Computed values

HZO (Pc, #7), F_{O}-Al_{Zr} associate, polar orthorhombic phase, Hf and Zr in alternate (001) planes, charge -1, spin 1/2, on the O site with 1 Hf and 2 Zr at a mean 2.11 Å, about C1 symmetry, nucleus: Zr with 7 O at 2.06 to 2.29 Å, 3.49 Å from the atom with the most spin; HSE (remark: hardly checked against measurements for such a metal; the orbital term is left out, and may be large; the isotropic part lacks core polarization); ⁹¹Zr dipolar hyperfine term T (A∥ = a_iso + 2T): -1.75 MHz